Crystal; System; Theory; Remark; Bader effective charge of that N [e]
N_O defect in a-In-Ga-Zn-O with a cation ratio of In:Ga:Zn = 1:4:1; q = 0, d(N–Ga) = 1.88, 1.97, 2.10 Å; r²SCAN; a learned potential made the glass; -1.20